Computed values

Within r²SCAN+rVV10, the (100) surface of Ba3Pt2Bi7 (P2/m) is found to have a work function of 3.74 eV.